Computed values

compound & space group & case & method & result \\
\hline
VCu$_3$S$_3$Se & R3m & -0.75% uniaxial strain along [11-20] & PET-OMat-S (machine-learned potential) & volume per atom 20 Å^3/atom \\
Al$_2$ZnTi$_3$ & P4/mmm & - & MACE-MPA-0 (machine-learned potential) & compression modulus 123 GPa \\
Ni$_3$Ti$_2$ZrSi$_3$ & P3m1 & +1.5% biaxial strain in the (0001) plane & LC-ωPBE & computed smallest valence-to-conduction band gap at the same k-point 5.618 eV \\
AlB2-type CrB$_2$ & - & - & LAK & magnetic moment per atom 0.7 μ_B/atom \\